Within hybrid DFT (HSE06), the (10-11) surface of D019 Ir<sub>3</sub>W (P6<sub>3</sub>/mmc) (16.1 Å film) is found to have a density of states within about 0.2 eV of the Fermi level of 0.536 states/eV per atom.
Within DFT (PBEsol), ReCsF<sub>6</sub> (R-3) is found to have a net magnetic moment of 0.25 μB/atom.